Simulation summary

1. dissociation of adsorbed HCHO to adsorbed CH₂ and O on Ir(111) with 3.1 preadsorbed acetylacetonate ligands per nm², 1.61 nm² cell, acac: acetylacetonate: harmonic transition-state theory on r²SCAN+rVV10//rev-vdW-DF2 (remark: the same calculation in rev-vdW-DF2 missed its lab check on clean surfaces' barriers; the layer rearranges into a higher form than its reference, and a lower one may exist; the layer has a lower arrangement that the search missed; the barrier may be too high, as the path starts above the reactants' lowest state; the search may have missed a lower arrangement of the layer) base-10 logarithm of the forward reaction rate constant in s⁻¹ at 200 °C -2.7, base-10 logarithm of the forward reaction rate constant in s⁻¹ at 300 °C 0.0, base-10 logarithm of the forward reaction rate constant in s⁻¹ at 400 °C 2.0
2. elementary step Al(CH₃)₂F* + * → Al(CH₃)₂* + F* on Pt(111): harmonic transition-state theory on RPBE//rev-vdW-DF2 (remark: a bond is so stretched that an adsorbate may be little more than its pieces; the barrier may be far too high, as the path may not begin at the reactant's lowest pose; a reactant or product has no intact minimum) base-10 logarithm of the forward reaction rate constant in s⁻¹ at 200 °C -2.7, base-10 logarithm of the forward reaction rate constant in s⁻¹ at 300 °C 0.0, base-10 logarithm of the forward reaction rate constant in s⁻¹ at 400 °C 2.0
3. reaction Al(dmap)I2* → AlI₂* + dmap* on Al-terminated NiAl(100), dmap: 1-dimethylamino-2-propoxide: harmonic transition-state theory on optB88-vdW//rev-vdW-DF2 (remark: the same calculation in rev-vdW-DF2 missed its lab check on barriers; close to its periodic image, so may depend on the cell's size) base-10 logarithm of the forward reaction rate constant in s⁻¹ at 200 °C 6.0, base-10 logarithm of the forward reaction rate constant in s⁻¹ at 300 °C 7.3, base-10 logarithm of the forward reaction rate constant in s⁻¹ at 400 °C 8.2, base-10 logarithm of the reactive sticking coefficient at 300 °C 0.0
4. reaction ZrCp2Cl* + Al(CH3)3Cl* → Zr(CH3)Cp2Cl* + Al(CH3)2Cl* on Al-terminated D023-ZrAl3(110): harmonic transition-state theory on rev-vdW-DF2 (remark: this method missed its lab check on barriers; a lower minimum lies just before the saddle; only an estimate, as no saddle converged) log10(k_f/s⁻¹) at 200 °C, per site at unit coverages 0.0, log10(k_f/s⁻¹) at 300 °C, per site at unit coverages 2.2, log10(k_f/s⁻¹) at 400 °C, per site at unit coverages 3.7